Simulation summary

defect complex of a threefold-coordinated vacancy with adjacent lanthanum and strontium impurities in HfO₂ at Δμ(O) = −2 eV
functional: HSE06
first-electron trap depth: 1.15 eV
first-electron relaxation energy: 0.956 eV
E_bind: 3.03 eV